First-principles data

| formula | case | method | remark | isotropic hyperfine interaction constant of the ¹⁷O nucleus [MHz] | principal ¹⁷O HFCC (smallest in magnitude) [MHz] | intermediate-magnitude principal value of the ¹⁷O hyperfine tensor [MHz] | largest-magnitude ¹⁷O A-tensor principal component [MHz] |
|---|---|---|---|---|---|---|---|
| non-crystalline In–Ga–Zn oxide with [In]:[Ga]:[Zn] = 1:3:2 | O atom (neighbours Ga at 1.84 Å (which has 4 O), Ga at 1.87 Å (3 O), Ga at 1.93 Å (5 O); 2.26 Å from the defect) at an O vacancy (charge +1; the missing O was bonded to 1 Ga and 3 Zn; nearest metals Zn at 1.4 Å, Ga at 1.6 Å, Ga at 3.2 Å, Zn at 3.2 Å and Ga at 3.6 Å) | r2SCAN meta-GGA | not checked against measurements; a learned potential made the glass; this form is never the stable one in HSE06 | -45.5 | -33.2 | -33.5 | -69.9 |
| In$_2$O$_3$ in the amorphous state | O atom (neighbours In at 2.08 Å (which has 5 O), In at 2.21 Å (6 O), In at 2.27 Å (4 O), In at 2.35 Å (6 O); 3.32 Å from the defect) at an O vacancy (charge +1; the missing O was bonded to 3 In; nearest metals In at 2.0 Å, In at 2.1 Å, In at 2.5 Å, In at 3.4 Å and In at 3.7 Å) | r2SCAN meta-GGA | not checked against measurements; a learned potential made the glass; this form is never the stable one in HSE06 | -35.8 | -23.1 | -23.2 | -61.0 |
| amorphous In-Ga-Zn oxide (In:Ga:Zn = 2:1:2) | O atom (neighbours Zn at 1.94 Å (which has 4 O), Ga at 2.00 Å (5 O), In at 2.24 Å (5 O), In at 2.26 Å (5 O); 2.63 Å from the defect) at interstitial H (charge 0; as H on metal; nearest metals Zn at 1.7 Å, Zn at 1.8 Å, In at 2.9 Å, In at 3.3 Å and In at 3.5 Å) | HSE06 on r2SCAN geometries | a learned potential made the glass; the structure isn't a minimum in HSE06; this form is never the stable one in HSE06 | -21.3 | -6.1 | -6.4 | -51.5 |
| amorphous In-Ga-Zn oxide (In:Ga:Zn = 1:1:4) | O atom (neighbours Zn at 2.05 Å (which has 5 O), Zn at 2.05 Å (4 O), In at 2.15 Å (5 O), In at 2.22 Å (4 O); 2.39 Å from the defect) at an O vacancy (charge +1; the missing O was bonded to 2 In and 2 Zn; nearest metals In at 1.7 Å, Zn at 2.0 Å, Zn at 2.3 Å, Ga at 3.0 Å and In at 3.1 Å) | LAK on r2SCAN geometries | not checked against measurements; a learned potential made the glass; this form is never the stable one in HSE06 | -40.2 | -29.6 | -29.8 | -61.3 |
| non-crystalline In–Ga–Zn oxide with [In]:[Ga]:[Zn] = 1:2:1 | O atom (neighbours Zn at 2.03 Å (which has 4 O), In at 2.14 Å (5 O), In at 2.15 Å (6 O), In at 2.26 Å (4 O); 3.28 Å from the defect) at an O vacancy holding one H (charge 0; as H on metal; the missing O was bonded to 2 In, 1 Ga and 1 Zn; nearest metals In at 1.7 Å, Zn at 1.9 Å, Ga at 2.5 Å, In at 2.7 Å and Zn at 3.9 Å) | HSE06 on r2SCAN geometries | not checked against measurements; a learned potential made the glass; this form is never the stable one in HSE06 | -58.8 | -48.5 | -48.6 | -79.1 |
| amorphous InGaZnO4 of low density (5.24 g/cm³) | O atom (neighbours In at 2.07 Å (which has 4 O), Ga at 2.07 Å (5 O), Zn at 2.09 Å (4 O), Zn at 2.13 Å (3 O); 2.93 Å from the defect) at an O vacancy (charge +1; the missing O was bonded to 1 In and 2 Zn; nearest metals Zn at 1.7 Å, In at 2.2 Å, Zn at 2.3 Å, Zn at 3.7 Å and In at 4.0 Å) | r2SCAN meta-GGA | not checked against measurements; a learned potential made the glass; this form is never the stable one in HSE06 | -29.0 | -20.7 | -20.9 | -45.3 |
| amorphous In-Zn oxide (In:Zn = 1:5) | O atom (neighbours Zn at 1.89 Å (which has 4 O), Zn at 2.03 Å (4 O), Zn at 2.10 Å (5 O), Zn at 2.10 Å (4 O); 2.77 Å from the defect) at interstitial H (charge 0; as H on metal; nearest metals Zn at 1.7 Å, Zn at 1.7 Å, Zn at 2.5 Å, Zn at 2.9 Å and Zn at 3.0 Å) | r2SCAN meta-GGA | a learned potential made the glass; the structure isn't a minimum in HSE06; this form is never the stable one in HSE06 | -26.6 | -0.5 | -1.1 | -78.1 |
| amorphous In-Zn oxide (In:Zn = 1:1) | O atom (neighbours In at 2.13 Å (which has 5 O), In at 2.14 Å (6 O), In at 2.18 Å (4 O), Zn at 2.23 Å (4 O); 2.82 Å from the defect) at an O vacancy (charge +1; the missing O was bonded to 3 In and 1 Zn; nearest metals In at 2.1 Å, In at 2.5 Å, Zn at 2.6 Å, In at 2.9 Å and Zn at 3.4 Å) | HSE06 on r2SCAN geometries | not checked against measurements; a learned potential made the glass; it may ionize in a larger cell; this form is never the stable one in HSE06 | -71.7 | -60.5 | -60.8 | -93.8 |
| amorphous Ga-Zn oxide (Ga:Zn = 5:1) | O atom (neighbours Ga at 1.87 Å (which has 4 O), Ga at 1.90 Å (3 O), Zn at 2.05 Å (4 O), Zn at 2.23 Å (5 O); 3.41 Å from the defect) at an O vacancy (charge +1; the missing O was bonded to 3 Ga; nearest metals Ga at 2.0 Å, Ga at 2.4 Å, Ga at 2.5 Å, Ga at 3.1 Å and Zn at 3.5 Å) | LAK on r2SCAN geometries | not checked against measurements; a learned potential made the glass; this form is never the stable one in HSE06 | -86.0 | -76.0 | -76.0 | -106 |
| non-crystalline In–Ga–Zn oxide with [In]:[Ga]:[Zn] = 1:3:6 | O atom (neighbours Ga at 1.86 Å (which has 3 O), Zn at 1.89 Å (4 O), In at 2.11 Å (5 O); 2.93 Å from the defect) at an O vacancy (charge +1; the missing O was bonded to 1 Ga and 3 Zn; nearest metals Ga at 1.7 Å, Zn at 2.1 Å, Zn at 2.4 Å, Zn at 2.7 Å and Zn at 3.3 Å) | HSE06 on r2SCAN geometries | not checked against measurements; a learned potential made the glass; this form is never the stable one in HSE06 | -70.7 | -62.8 | -63.4 | -85.8 |
| non-crystalline In–Ga–Zn oxide with [In]:[Ga]:[Zn] = 1:4:1 | O atom (neighbours Ga at 1.82 Å (which has 4 O), Ga at 1.85 Å (3 O), Ga at 2.02 Å (5 O); 2.91 Å from the defect) at an O vacancy (charge +1; the missing O was bonded to 1 In and 2 Ga; nearest metals Ga at 1.7 Å, In at 2.2 Å, Ga at 2.7 Å, In at 3.4 Å and Ga at 3.4 Å) | LAK on r2SCAN geometries | not checked against measurements; a learned potential made the glass; this form is never the stable one in HSE06 | -71.4 | -64.2 | -64.3 | -85.9 |
| amorphous In-Ga-Zn oxide (In:Ga:Zn = 3:1:2) | O atom (neighbours Ga at 1.80 Å (which has 4 O), Zn at 1.89 Å (3 O), Zn at 2.05 Å (4 O); 2.66 Å from the defect) at an O vacancy holding two H (charge +1; as two H on metals; the missing O was bonded to 2 In, 1 Ga and 1 Zn; nearest metals In at 2.1 Å, In at 2.1 Å, Ga at 2.3 Å, Zn at 2.8 Å and Ga at 3.3 Å) | LAK on r2SCAN geometries | a learned potential made the glass; this form is never the stable one in HSE06 | -23.9 | -6.8 | -6.9 | -57.9 |
| Ga$_2$O$_3$ in the amorphous state | O atom (neighbours Ga at 1.80 Å (which has 4 O), Ga at 1.85 Å (4 O); 2.67 Å from the defect) at an O vacancy (charge +1; the missing O was bonded to 3 Ga; nearest metals Ga at 1.5 Å, Ga at 1.8 Å, Ga at 2.3 Å, Ga at 3.2 Å and Ga at 3.3 Å) | r2SCAN meta-GGA | not checked against measurements; a learned potential made the glass; this form is never the stable one in HSE06 | -38.6 | -16.2 | -16.6 | -82.9 |
| indium gallium oxide (amorphous, 1 In per 5 Ga) | O atom (neighbours Ga at 1.87 Å (which has 4 O), Ga at 1.87 Å (4 O), Ga at 1.92 Å (3 O); 3.24 Å from the defect) at an O vacancy (charge +1; the missing O was bonded to 3 Ga; nearest metals Ga at 1.7 Å, Ga at 2.7 Å, Ga at 2.7 Å, Ga at 3.2 Å and Ga at 3.3 Å) | HSE06 on r2SCAN geometries | not checked against measurements; a learned potential made the glass; this form is never the stable one in HSE06 | -69.6 | -61.2 | -61.3 | -86.2 |
| non-crystalline In–Ga–Zn oxide with [In]:[Ga]:[Zn] = 2:1:3 | O atom (neighbours Ga at 1.86 Å (which has 3 O), Zn at 1.97 Å (4 O), In at 2.15 Å (5 O); 2.86 Å from the defect) at an O vacancy (charge +1; the missing O was bonded to 1 Ga and 2 Zn; nearest metals Ga at 1.7 Å, Zn at 2.0 Å, Zn at 2.1 Å, Zn at 3.0 Å and Ga at 3.5 Å) | LAK on r2SCAN geometries | not checked against measurements; a learned potential made the glass; this form is never the stable one in HSE06 | -40.9 | -30.6 | -30.9 | -61.2 |
| amorphous In-Ga oxide (In:Ga = 1:2) | O atom (neighbours Ga at 2.07 Å (which has 5 O), In at 2.19 Å (5 O), In at 2.24 Å (6 O), In at 2.57 Å (6 O); 1.59 Å from the defect) at an O vacancy (charge +1; the missing O was bonded to 1 In and 2 Ga; nearest metals Ga at 1.7 Å, In at 1.9 Å, Ga at 2.3 Å, In at 2.7 Å and Ga at 3.5 Å) | HSE06 on r2SCAN geometries | not checked against measurements; a learned potential made the glass; this form is never the stable one in HSE06 | -111 | -97.0 | -99.0 | -138 |
| amorphous In-Zn oxide (In:Zn = 1:2) | O atom (neighbours In at 2.16 Å (which has 4 O), In at 2.25 Å (6 O), In at 2.37 Å (6 O), In at 2.44 Å (6 O); 2.66 Å from the defect) at an O vacancy (charge +1; the missing O was bonded to 2 In and 2 Zn; nearest metals In at 1.8 Å, Zn at 2.0 Å, In at 2.6 Å, Zn at 3.0 Å and Zn at 3.0 Å) | HSE06 on r2SCAN geometries | not checked against measurements; a learned potential made the glass; this form is never the stable one in HSE06 | -35.3 | -17.0 | -17.6 | -71.3 |
| non-crystalline In–Ga–Zn oxide with [In]:[Ga]:[Zn] = 3:2:1 | O atom (neighbours Ga at 1.90 Å (which has 3 O), Ga at 1.90 Å (4 O), In at 2.18 Å (5 O), In at 2.53 Å (6 O); 3.23 Å from the defect) at an O vacancy holding one H (charge 0; as H on metal; the missing O was bonded to 1 Ga and 3 Zn; nearest metals Zn at 1.7 Å, Ga at 1.8 Å, Zn at 2.0 Å, In at 3.2 Å and Ga at 3.5 Å) | r2SCAN meta-GGA | not checked against measurements; a learned potential made the glass; this form is never the stable one in HSE06 | -35.4 | -22.8 | -22.8 | -60.6 |
| non-crystalline In–Ga–Zn oxide with [In]:[Ga]:[Zn] = 2:3:1 | O atom (neighbours Ga at 1.85 Å (which has 4 O), Ga at 2.01 Å (5 O), In at 2.15 Å (6 O); 2.48 Å from the defect) at an O vacancy holding one H (charge 0; as H on metal; the missing O was bonded to 1 In and 2 Ga; nearest metals In at 1.8 Å, Ga at 1.9 Å, Ga at 2.4 Å, Zn at 2.8 Å and In at 3.0 Å) | r2SCAN meta-GGA | not checked against measurements; a learned potential made the glass; this form is never the stable one in HSE06 | -23.7 | -15.4 | -15.9 | -39.9 |
| non-crystalline In–Ga–Zn oxide with [In]:[Ga]:[Zn] = 1:1:2 | O atom (neighbours Zn at 1.94 Å (which has 3 O), Zn at 1.99 Å (3 O), In at 2.25 Å (6 O), In at 2.26 Å (5 O); 2.8 Å from the defect) at an O vacancy (charge +1; the missing O was bonded to 1 In, 1 Ga and 2 Zn; nearest metals Zn at 1.7 Å, Zn at 2.0 Å, In at 2.3 Å, Ga at 2.9 Å and Ga at 3.7 Å) | LAK on r2SCAN geometries | not checked against measurements; a learned potential made the glass; this form is never the stable one in HSE06 | -53.9 | -43.5 | -43.9 | -74.5 |
| non-crystalline In–Ga–Zn oxide with [In]:[Ga]:[Zn] = 5:1:3 | O atom (neighbours Ga at 1.82 Å (which has 3 O), Zn at 2.01 Å (5 O), Zn at 2.02 Å (5 O), In at 2.40 Å (6 O); 2.68 Å from the defect) at an O vacancy (charge +1; the missing O was bonded to 2 In, 1 Ga and 1 Zn; nearest metals Ga at 1.8 Å, Zn at 2.0 Å, In at 2.5 Å, In at 3.0 Å and Ga at 3.5 Å) | HSE06 on r2SCAN geometries | not checked against measurements; a learned potential made the glass; this form is never the stable one in HSE06 | -20.4 | -9.3 | -9.5 | -42.3 |
| amorphous In-Zn oxide (In:Zn = 1:3) | O atom (neighbours Zn at 1.95 Å (which has 4 O), Zn at 1.98 Å (4 O), Zn at 2.02 Å (4 O), In at 2.27 Å (4 O); 2.96 Å from the defect) at an O vacancy (charge +1; the missing O was bonded to 2 In and 1 Zn; nearest metals Zn at 1.8 Å, In at 2.2 Å, In at 2.3 Å, Zn at 3.2 Å and Zn at 3.3 Å) | HSE06 on r2SCAN geometries | not checked against measurements; a learned potential made the glass; it may ionize in a larger cell; this form is never the stable one in HSE06 | -67.2 | -55.1 | -55.2 | -91.5 |
| non-crystalline In–Ga–Zn oxide with [In]:[Ga]:[Zn] = 4:1:1 | O atom (neighbours In at 2.12 Å (which has 5 O), In at 2.20 Å (5 O), In at 2.20 Å (6 O), In at 2.22 Å (6 O); 3.11 Å from the defect) at an O vacancy (charge +1; the missing O was bonded to 4 In; nearest metals In at 2.2 Å, In at 2.3 Å, In at 2.5 Å, In at 2.7 Å and Ga at 3.3 Å) | LAK on r2SCAN geometries | not checked against measurements; a learned potential made the glass; it may ionize in a larger cell; this form is never the stable one in HSE06 | -78.0 | -68.0 | -68.0 | -97.0 |